{"formula": "Sc4AsS4", "sg": "I4/m", "case": "Ge_As center, site fraction 1/4", "xc": "r2SCAN meta-GGA", "DOS within ~0.4 eV of EF [states/eV per atom]": 0.302}
{"formula": "MgRhCu2", "sg": "P4/mmm", "case": "N_i (q = 0) center, 32-atom supercell", "xc": "HSE06 hybrid DFT", "DOS within ~0.4 eV of EF [states/eV per atom]": 0.250}
{"formula": "BaCa2Mg", "sg": "P4/mmm", "case": "In_Mg center, site fraction 1/8", "xc": "DFT (PBEsol)", "DOS within ~0.4 eV of EF [states/eV per atom]": 1.226}
{"formula": "SrPdIn", "sg": "P-6m2", "case": "V_Sr (q = 0) center, 36-atom supercell", "xc": "HSE12s", "DOS within ~0.4 eV of EF [states/eV per atom]": 0.521}
{"formula": "YRh2Pt", "sg": "C2/m", "xc": "DFT (PBEsol)", "DOS within ~0.4 eV of EF [states/eV per atom]": 0.680}
{"formula": "Ti2Se3", "sg": "P2_1/m", "case": "V_Ti (q = 0) center (site 2 of 2), 30-atom supercell", "xc": "HISS", "DOS within ~0.4 eV of EF [states/eV per atom]": 0.285}
{"formula": "Nb3Co8Pt", "sg": "P3m1", "case": "Mo_Nb center (next to 12 Co, 1 Nb and 3 Pt), site fraction 1/9", "xc": "r2SCAN meta-GGA", "remark": "not the ground state", "DOS within ~0.4 eV of EF [states/eV per atom]": 1.054, "spin polarization around the Fermi energy [%]": -31.55, "total spin moment per cell [μB]": 42.49, "largest local spin magnetic moment μ_spin [μB]": 1.873}
{"formula": "Sc2Pd2Ge3", "sg": "P2_1/m", "case": "H_i (q = 0) center, 28-atom supercell", "xc": "BEEF-vdW", "DOS within ~0.4 eV of EF [states/eV per atom]": 0.448}
{"formula": "VB3", "sg": "C2/m", "case": "Ga_B center (4-fold site), site fraction 1/18", "xc": "HSE06 hybrid DFT", "DOS within ~0.4 eV of EF [states/eV per atom]": 0.144}
{"formula": "RuSn2", "sg": "I4/mcm", "case": "Y_Ru center, site fraction 1/8", "xc": "HSE06 hybrid DFT", "DOS within ~0.4 eV of EF [states/eV per atom]": 0.404}
{"formula": "Fe3Co4", "sg": "R-3m", "xc": "DFT-LDA", "DOS within ~0.4 eV of EF [states/eV per atom]": 1.072, "spin polarization around the Fermi energy [%]": -56.25, "largest local spin magnetic moment μ_spin [μB]": 2.561}
{"formula": "Pt2SnSi2", "sg": "P6_3/mmc", "case": "Ga_Sn center, site fraction 1/8", "xc": "BEEF-vdW", "DOS within ~0.4 eV of EF [states/eV per atom]": 0.323}
{"formula": "TaNb14Rh", "sg": "P4/mmm", "case": "V_Nb (q = 0) center (site 2 of 5), 32-atom supercell", "xc": "DFT (PBEsol)", "DOS within ~0.4 eV of EF [states/eV per atom]": 1.013}
{"formula": "Y3PdZn3Si2", "sg": "P31m", "xc": "MS-PBEl", "DOS within ~0.4 eV of EF [states/eV per atom]": 0.402}
{"formula": "ordered Zr0.5Ti0.5WSi4", "sg": "C222", "xc": "DFT (PBEsol)", "DOS within ~0.4 eV of EF [states/eV per atom]": 0.348}
{"formula": "ordered SrGa1.5Al0.5", "sg": "P-6m2", "case": "Al_i (q = 0) center, 24-atom supercell", "xc": "rMGGAC", "DOS within ~0.4 eV of EF [states/eV per atom]": 0.396}
{"formula": "Mg9La17Y", "sg": "I4mm", "xc": "WC", "DOS within ~0.4 eV of EF [states/eV per atom]": 1.236}
{"formula": "Ta4V2MnCo5", "sg": "Amm2", "xc": "DFT (PBEsol)", "DOS within ~0.4 eV of EF [states/eV per atom]": 1.183, "spin polarization around the Fermi energy [%]": -1.93, "largest local spin magnetic moment μ_spin [μB]": 1.159, "energy relative to the composition-weighted average of Ta2VMn3 and Ta2VCo3 in their P63/mmc forms [meV atom⁻¹]": 8.132}
{"formula": "V5BGe3", "sg": "P63/mcm", "case": "C substituting for B, 1 in 4", "xc": "r2SCAN+SOC", "DOS within ~0.4 eV of EF [states/eV per atom]": 0.739}
{"formula": "Sn2Si5", "sg": "P1", "case": "B_Si center (site 10 of 10), site fraction 1/20", "xc": "r2SCAN+SOC", "DOS within ~0.4 eV of EF [states/eV per atom]": 0.093}
{"formula": "ordered Zr0.5Ti0.5B2", "sg": "P6/mmm", "case": "Nb_Ti center, Nb doping level: 25%", "xc": "r2SCAN+D3(BJ)-ATM", "DOS within ~0.4 eV of EF [states/eV per atom]": 0.153}
{"formula": "Ca2Ag5Zn5", "sg": "Pmmm", "xc": "DFT (PBEsol)", "DOS within ~0.4 eV of EF [states/eV per atom]": 0.428}
{"formula": "Zr5TiC6", "sg": "C2/m", "xc": "vdW-DF-C09", "DOS within ~0.4 eV of EF [states/eV per atom]": 0.163}
{"formula": "L21 VNi2Ga", "xc": "DFT (PBEsol)", "DOS within ~0.4 eV of EF [states/eV per atom]": 1.048}
{"formula": "Ti2CrPt2CuAl2", "sg": "P-4m2", "case": "Mg_Ti center, site fraction 1/8", "xc": "vdW-DF2", "DOS within ~0.4 eV of EF [states/eV per atom]": 0.565}
{"formula": "L10 MnPd", "case": "Pb_Mn center, site fraction 1/16", "xc": "r2SCAN meta-GGA", "DOS within ~0.4 eV of EF [states/eV per atom]": 0.333, "spin polarization around the Fermi energy [%]": -0.67, "total spin moment per cell [μB]": 4.277, "largest local spin magnetic moment μ_spin [μB]": 4.281}
{"formula": "Ti5Pd", "sg": "P4/mmm", "xc": "r2SCAN meta-GGA", "DOS within ~0.4 eV of EF [states/eV per atom]": 1.193}
{"formula": "Sr2AgSn5", "sg": "I4mm", "case": "H_i (q = 0) center, 32-atom supercell", "xc": "r2SCAN meta-GGA", "DOS within ~0.4 eV of EF [states/eV per atom]": 0.365}
{"formula": "Ti4InGeC2", "sg": "P-6m2", "xc": "r2SCAN+rVV10", "DOS within ~0.4 eV of EF [states/eV per atom]": 0.378}
{"formula": "Au5SiSb", "sg": "P4/mmm", "case": "N_i (q = 0) center, 28-atom supercell", "xc": "DFT (PBEsol)", "DOS within ~0.4 eV of EF [states/eV per atom]": 0.298}
{"formula": "BaW3Se3", "sg": "P63/m", "xc": "DFT-LDA", "remark": "doubtful", "DOS within ~0.4 eV of EF [states/eV per atom]": 0.377}
{"formula": "Mg2YSnN", "sg": "P4/mmm", "case": "V_Y (q = 0) center, 30-atom supercell", "xc": "DFT (PBEsol)", "DOS within ~0.4 eV of EF [states/eV per atom]": 0.301}